Calculated properties

NdHfAl2 [Cmcm] by r²SCAN => atomic volume 23 A^3/atom
SbAs [R-3m] by r²SCAN+rVV10 => formation energy per atom 0.0 eV/atom